- monoclinic MgBi2O4 (C2/m): r²SCAN volume 15.0 Å³ per atom